Calculated properties

La6SiSe2S3 in C2/m, (001) surface, ending in half a plane of S over La and Se | r²SCAN+rVV10 | direction-averaged surface stress (tensile positive): 0.3 N/m
zinc-blende InP in F-43m, (100) surface, ending in half a plane of In over P | r²SCAN+rVV10 | direction-averaged surface stress (tensile positive): 0.2 N/m
Zr6CuBi2(10-10) surface in P-62m, Zr-terminated, with Bi beneath | DFT (r2SCAN) | direction-averaged surface stress (tensile positive): 0.4 N/m
ScPtIn(10-10) surface in P-62m, terminated by a half-occupied layer of ScPtIn, with In beneath | DFT (r2SCAN) | direction-averaged surface stress (tensile positive): 0.8 N/m
ZnMnSnF6(10-10) surface in P-31c, terminated by Zn (out of ZnMn), with a half-occupied layer of F, a half-occupied layer of F, Mn (out of ZnMn) and Sn2F4 beneath | r²SCAN+U | direction-averaged surface stress (tensile positive): -0.1 N/m
TaO2(100) surface in P21/c, O-terminated, with Ta beneath | DFT (r2SCAN) | direction-averaged surface stress (tensile positive): 1.1 N/m
pyrite FeS2(111) surface in Pa-3, terminated by 3 S, with S beneath | DFT (r2SCAN) | direction-averaged surface stress (tensile positive): 3.3 N/m
BaLa2S4(100) surface in Pnma, Ba-terminated, with S beneath | r²SCAN+rVV10 | direction-averaged surface stress (tensile positive): 0.5 N/m
CsCl-type RhIn(111) surface, terminated by a half-occupied layer of In, with Rh beneath | DFT (r2SCAN) | direction-averaged surface stress (tensile positive): 1.6 N/m
Fe3Co4Si(114) surface in I4/mmm, Fe3Co4Si-terminated, with Fe3Co4Si beneath | DFT (r2SCAN) | direction-averaged surface stress (tensile positive): 3.1 N/m
AgHg2InS4 in I-42m, (101) surface, ending in half a plane of Ag over S | r²SCAN+rVV10 | direction-averaged surface stress (tensile positive): -0.2 N/m
naldrettite (Pd2Sb), (130) slab, Pd-terminated, with Sb, Sb, Pd and Pd beneath | DFT (r2SCAN) | direction-averaged surface stress (tensile positive): 0.5 N/m
C9H9ClCuN5(100) surface in P-1, terminated by H (out of CNH), with C (out of CH), 2 H (out of C2H3), C2H (out of C2H3), H (out of CH), C, CN (out of CNH) and N beneath | r²SCAN+rVV10 | direction-averaged surface stress (tensile positive): 0.0 N/m
KH2PO2(110) surface in C2/c, H-terminated, with HPO beneath | DFT (r2SCAN) | direction-averaged surface stress (tensile positive): 0.0 N/m
NdAg2Ge2 in I4/mmm, (001) surface, ending in half a plane of Ag over Ge | DFT (r2SCAN) | direction-averaged surface stress (tensile positive): 0.1 N/m
Y3SiTe2(001) surface in Immm, Te-terminated, with Y beneath | r²SCAN+rVV10 | direction-averaged surface stress (tensile positive): 0.7 N/m
Ru2Zn3Sn2(100) surface in Pnma, terminated by ZnSn (out of RuZnSn2), with RuSn (out of RuZnSn2), Zn, RuZn, RuZn, Zn, RuZnSn2, RuZnSn2 and Zn beneath | DFT (r2SCAN) | direction-averaged surface stress (tensile positive): 1.9 N/m
Y3Ni2In3(10-10) surface in P-62m, terminated by a half-occupied layer of YIn, with In beneath | DFT (r2SCAN) | direction-averaged surface stress (tensile positive): 1.0 N/m
ScZr5N4 in C2/m, (100) surface, ending in Zr2N over ScZrN2 | DFT (r2SCAN) | direction-averaged surface stress (tensile positive): 3.2 N/m
Sc8CN3(0001) surface in R-3m, terminated by 4 Sc, with CN3 beneath | DFT (r2SCAN) | direction-averaged surface stress (tensile positive): 1.0 N/m
Rh2FeSn(101) surface in I4/mmm, terminated by a half-occupied layer of Fe, with Rh beneath | DFT (r2SCAN) | direction-averaged surface stress (tensile positive): 0.7 N/m
W3NiB3 in Cmcm, (001) surface, ending in half a plane of Ni over WB | DFT (r2SCAN) | direction-averaged surface stress (tensile positive): 4.3 N/m
Zr5Ge3(10-10) surface in P63/mcm, Ge-terminated, with Zr beneath | DFT (r2SCAN) | direction-averaged surface stress (tensile positive): 3.0 N/m
PtSnSe(100) surface in Pca21, SnSe-terminated, with 2 Pt beneath | DFT (r2SCAN) | direction-averaged surface stress (tensile positive): -0.5 N/m